Calculated properties

| crystal | space group | case | theory | remark | result |
|---|---|---|---|---|---|
| uncovered (0001) face of ruthenium | - | C atom (bonded to H, 2 C and Ru, and to Ru of the surface) of intact adsorbed RuCp2, θ = 0.99 nm⁻² | r2SCAN on r2SCAN+rVV10 geometries | partly dissociated, with a bond stretched by over 18% | C Bader charge (ground state) -0.17 e; q_Bader(C) with the core hole (hole charge included) -1.09 e; number of electrons gained by the adsorbate on core-hole formation from Bader analysis, which overestimates the charge transfer 0.93 |
| β-Si3N4(0001) terminated with 6.0 NH2 and 6.0 NH groups per nm² | - | reaction N-WF3(NH2)2* + NH3 → N-WF2(NH2)3* + HF (co-reactant's ligand exchange; following N-H* + WF6 → N-WF5* + HF and then N-WF5* + NH3 → N-WF4(NH2)* + HF and then N-WF4(NH2)* + NH3 → N-WF3(NH2)2* + HF; the grafted W is bonded to one N of the surface; one surface proton has also moved), cell area 1.50 nm² | transition-state theory on HSE06-D3(BJ)//r2SCAN+rVV10 | r2SCAN+rVV10 missed its lab check on barriers; a higher saddle may lie on the way; other bonds change too; the products lie above the transition state; this method's largest rise lies between other states | log_10 k(100 °C) for barrier crossing by the adsorbed reactant (k in s⁻¹) 6.0; log_10 k(200 °C) for barrier crossing by the adsorbed reactant (k in s⁻¹) 7.9; log_10 k(300 °C) for barrier crossing by the adsorbed reactant (k in s⁻¹) 9.1; log_10 k(400 °C) for barrier crossing by the adsorbed reactant (k in s⁻¹) 10.0 |
| first transition state in the aqueous cleavage of the Si-N bond of Si(OPO(OH)2)(OH)2-NHSiH3 (a cluster model of nitride in phosphoric acid) by two HF | - | 3 further explicit waters, etchant at 1 mol/L, its parts already together, associative path; at this point: Si-F forms | ωB97M-V/SMD//B3LYP-D4 | - | Si-N Wiberg bond order (bond to the leaving group) 0.80; IAO partial charge of the central Si 1.87 e; q_IAO(leaving N) -1.19 e; Wiberg bond order of the Si–F bond being formed 0.25 |
| bare, unpassivated amorphous HfO2 | - | surface O atom (bonded to H and 2 Hf; 0.4 Å below the adsorbate-free surface's top heavy atom) beside reacted HF (split into F (on Hf) and H (on O)), θ = 0.84 nm⁻² | HSE06 ΔSCF on r2SCAN+rVV10 geometries | its lab check passed, but had no case like this; one small patch, and a learned potential made the glass; other products may be lower | BE(O 1s) relative to E_vac of the surface prior to adsorption (single-line experimental calibration) 537.30 eV; O 1s core-level shift with respect to the substrate line 1.68 eV |
| the reaction WCl6(g) + 3 H2(g) → W(s) + 6 HCl(g) | - | - | optB88-vdW//rev-vdW-DF2 | this method missed its lab check, putting depositions too far uphill | reaction energy without zero-point or thermal corrections 1.68 eV; reaction Gibbs energy at 200 °C with all gaseous species at partial pressures of 1 bar 0.11 eV; reaction Gibbs energy at 300 °C with all gaseous species at partial pressures of 1 bar -0.22 eV; reaction Gibbs energy at 400 °C with all gaseous species at partial pressures of 1 bar -0.54 eV |
| amorphous phase of In-Ga-Zn-O with 1:4:1 cation stoichiometry | - | O atom (bonded to 1 In and 2 Ga; 2.42 Å from the defect) at interstitial H (charge -1; as H on metal; nearest metals Ga at 1.6 Å, Zn at 1.8 Å, Ga at 2.8 Å, Ga at 2.9 Å and Ga at 3.0 Å) | LAK on r2SCAN geometries | such values missed their lab check; a learned potential made the glass; usually not the lowest form at this charge | ¹⁷O NMR quadrupolar coupling parameter C_Q 4.07 MHz |
| Si0.5Ge0.5 (001) 2x1, clean, fully strained to Si, in-plane strain −2.0% | - | reaction PH3(g) → PH2* + H* (dissociative adsorption; PH2 goes to the Si atom and H to the Ge atom) at the two atoms of one dimer (bare Si and bare Ge), 2.36 nm² supercell | transition-state theory on RPBE//r2SCAN+rVV10 | r2SCAN+rVV10 missed its lab check on barriers; one random arrangement of the alloy | decadic logarithm of the rate per available site in 1/s, from the gas phase over the barrier, at 1 Torr and 400 °C 0.1; decadic logarithm of the rate per available site in 1/s, from the gas phase over the barrier, at 1 Torr and 600 °C 0.6; decadic logarithm of the rate per available site in 1/s, from the gas phase over the barrier, at 1 Torr and 800 °C 1.0; decadic logarithm of the rate per available site in 1/s, from the gas phase over the barrier, at 1 Torr and 1000 °C 1.3; base-10 logarithm of the rate constant (s⁻¹) at 400 °C, with the adsorbed state as the initial state 6.4; base-10 logarithm of the rate constant (s⁻¹) at 600 °C, with the adsorbed state as the initial state 7.8 |
| bare Cu(111) | - | C atom (in a molecule with no bond to the surface; bonded to H and 2 C; one of 6 alike) of intact adsorbed benzene, coverage 1.14 per nm² | r2SCAN ΔSCF on r2SCAN+rVV10 geometries | not checked against measurements | initial-state part of the C 1s shift (relative to C bonded to H and 2 C in gaseous C6H6, after adding the adsorbate-free surface's work function) 1.62 eV |
| VC | Fm-3m | O trapped at a vacancy of V, O next to 5 V, host C displaced off the lattice sites, including the vacancy's formation, O taken from O2 gas, removed V referred to the pure element | r2SCAN+rVV10 on rescaled r2SCAN geometries | not checked against measurements; run without spin, though r2SCAN would give the crystal moments | solution energy without ZPE correction 1.08 eV; ZPE-corrected solution energy (ZPE from r2SCAN) 1.10 eV |
| amorphous In-Ga-Zn oxide (In:Ga:Zn = 5:1:3) | - | O atom (bonded to 2 In and 2 Zn; 2.80 Å from the defect) at an O vacancy (charge +2; the missing O was bonded to 2 In and 2 Zn; nearest metals In at 2.1 Å, Zn at 2.4 Å, In at 2.6 Å, Zn at 2.8 Å and Zn at 2.8 Å) | HSE06 on r2SCAN geometries | such values missed their lab check; a learned potential made the glass; includes a lasting rearrangement of the glass | ¹⁷O NMR quadrupolar coupling parameter C_Q 2.35 MHz |
| Si(110), with one H on each top Si atom | - | etch step (*Si)(*SiH)2Si(OCH3) + HF(g) → (*Si)(*SiH)SiF(OCH3) + *SiH2 (HF breaking the Si-Si chain bond), 1.25 nm² cell | transition-state theory on HSE06-D3(BJ)//r2SCAN+rVV10 with a CCSD(T) cluster correction | r2SCAN+rVV10 missed its lab check on barriers | log base 10 of the number of barrier crossings per second per open site from the gas at 25 °C and 1 Torr -27.5; log base 10 of the number of barrier crossings per second per open site from the gas at 250 °C and 1 Torr -14.5; log base 10 of the number of barrier crossings per second per open site from the gas at 600 °C and 1 Torr -7.5; log10 of the forward rate constant (s⁻¹) at 25 °C, starting from the adsorbed reactant -21.5; log10 of the forward rate constant (s⁻¹) at 250 °C, starting from the adsorbed reactant -6.9 |
| amorphous In-Ga-Zn oxide (In:Ga:Zn = 1:2:1) | - | Ga atom (bonded to 4 O; 3.71 Å from the defect) at interstitial H (charge -1; as a hydroxyl; nearest metals In at 2.5 Å, Zn at 2.6 Å, In at 2.7 Å, In at 2.7 Å and Zn at 2.8 Å) | r2SCAN | not checked against measurements; a learned potential made the glass; it may ionize in a larger cell; metals trap two of the electrons, and in HSE06 such forms are almost never as stable as charge +1; includes a lasting rearrangement of the glass; without the cell's charged background, about 0.2 eV higher per unit of positive charge; with the core hole its sign may differ | Ga 1s XPS binding energy shift (initial-state approximation) referenced to the mean of all Ga sites in the defect-free film -0.07 eV; initial-state Ga 1s core-level binding energy shift relative to the same atom in the defect-free structure 0.03 eV |
| gas-phase ion-pair formation e⁻ + GaCl3(OMe2) → GaCl2(OMe2)⁺ + Cl⁻ + e⁻ | - | - | CCSD(T)//ωB97X-D3(BJ) | not checked against measurements | 0 K thermochemical limit for the reaction 7.48 eV |
| monoclinic ZrO2 | P21/c | Cl on O's site next to Sc on Zr's site, in its lowest form at each charge | HSE06 | it may have changed its form; not checked against measurements | change in defect formation energy at -2% biaxial strain in the (001) plane for charge state 0 211 meV |
| 2H-WSe2 (P63/mmc) with Ge on 2.08% of the Se sites (6.7×10²⁰ cm⁻³) | - | bulk layered crystal, periodic array of neutral dopants, at the undoped r2SCAN+rVV10 lattice, no spin-orbit coupling | TASK on r2SCAN+rVV10 geometries | not checked against measurements; the valence band edge is ill-defined | E_v(doped) − E_v(undoped) for the lowest sublevel of the split edge -0.094 eV; spectral weight of the lowest sublevel of the split valence band edge 81 %; energy shift upon doping of the second-lowest component of the split valence band maximum 0.639 eV; spectral weight in the next-to-lowest level arising from valence band edge splitting 18 % |
| tetragonal TiBaO3 | - | Mo-for-Ba substitution (Mo_Ba), μ_i = μ_i(pure element) for every species | HSE06 | the perfect host is probably unstable at 0 K; a hybrid suits this metal reservoir poorly; not checked against measurements | formation energy ΔE_f with the Fermi level at the center of the bandgap 3.06 eV; ground-state defect charge for E_F − E_V = E_g/2 4 e; E_form at the VBM (q = +4) -3.63 eV; E_form at the VBM (q = +3) -1.85 eV; E_form at the VBM (q = +2) 0.22 eV; E_form at the VBM (q = +1) 2.85 eV |
| third transition state in the aqueous cleavage of the Ta-O bond of TaO(OH)2-OTaO(OH)2 (a cluster model of Ta2O5) by acetic acid | - | 3 further explicit waters, etchant at 1 mol/L, a path on which the metal first binds the new group; at this point: H transfer | B3LYP-D4/C-PCM | - | d(Ta–O) for the bond to the leaving group 2.309 Å; imaginary frequency magnitude 657 cm⁻¹ |
| O/Ir(111) at θ = 1/4 ML, fcc hollow sites, (2×2) | - | band of the C-C stretch of CH bonded to two C and Ir (mixed with the bend of CH bonded to two C and Ir; the lower in wavenumber of 2 such; one mode per cell) at the reacting site after the step RuCp2 → Ru(C5H5)* + C5H5*, 1.0 nm² surface cell | PBEsol | such values missed their lab check in r2SCAN+rVV10; the product may have lower forms | harmonic frequency 977 cm⁻¹ |
| gaseous IF3 | - | name: iodine trifluoride | binary-encounter-Bethe (BEB) theory on G0W0 levels//ωB97X-D3(BJ) | not checked against measurements | total electron ionization cross section at 12 eV 0.0558 Å²; total electron ionization cross section at 15 eV 0.361 Å²; total electron ionization cross section at 20 eV 1.64 Å²; total electron ionization cross section at 30 eV 4.03 Å²; total electron ionization cross section at 50 eV 6.48 Å²; total electron ionization cross section at 70 eV 7.42 Å² |
| one chlorine atom introduced into the amorphous Ru70Ta30 structure | - | not ZPE-corrected, mean across cells | r2SCAN | not checked against measurements; a most stable site has a host atom moved to another place, and a lower one may have been missed; an unconverged hop may be higher; for H in metallic glasses such barriers are mostly above the measured ones; a learned potential made the glass | diffusion activation energy 1.98 eV |
| Pt2Si | I4/mmm | free-standing 0.41 nm thick (112) film, 2 atomic layers, 300 K, current along [11-1] | PBEsol + non-self-consistent spin-orbit coupling on rescaled r2SCAN geometries | not checked against measurements | width-normalised Sharvin conductance G_Sh/W 3.77 G₀/nm; ballistic conductance per unit cross-sectional area 0.721 ×10¹⁵ S/m²; ballistic conductance per area normalized to the bulk value 0.952; σ/σ_bulk (same constant τ) 0.597 |
| amorphous Ga-Zn-O with Ga:Zn = 1:2 | - | O atom (bonded to 2 Ga and 1 Zn; 3.58 Å from the defect) at an O vacancy holding one H (charge +1; as H on metal; the missing O was bonded to 1 Ga and 2 Zn; nearest metals Ga at 1.7 Å, Zn at 1.9 Å, Zn at 3.3 Å, Zn at 3.3 Å and Ga at 3.3 Å) | r2SCAN | not checked against measurements; a learned potential made the glass; without the cell's charged background, about 0.2 eV higher per unit of positive charge; with the core hole its sign may differ | O 1s XPS binding energy shift (initial-state approximation) referenced to the mean of all O sites in the defect-free film -0.10 eV; initial-state O 1s core-level binding energy shift relative to the same atom in the defect-free structure 0.00 eV |
| the reaction HCl* → Cl* + H* on Mo(110) precovered with 8.0 Cl per nm² | - | 1.12 nm² cell | harmonic transition-state theory on r2SCAN+rVV10//rev-vdW-DF2 | the same calculation in rev-vdW-DF2 missed its lab check on clean surfaces' barriers; an adsorbed state may be short-lived; the layer rearranges into a higher form than its reference, and a lower one may exist; the saddle is mainly another motion than the bond's breaking | log10(k_1/s⁻¹), forward step, T = 200 °C 6.5; log10(k_1/s⁻¹), forward step, T = 300 °C 7.4; log10(k_1/s⁻¹), forward step, T = 400 °C 8.0 |
| amorphous In-Ga oxide (In:Ga = 2:1) | - | O atom (neighbours Ga at 1.84 Å (which has 4 O), In at 2.14 Å (5 O), In at 2.15 Å (6 O)), defect-free, quenched sample 6 | r2SCAN | not checked against measurements; a learned potential made the glass | O 1s XPS binding energy shift (initial-state approximation) referenced to the mean of all O sites in the defect-free film -0.14 eV |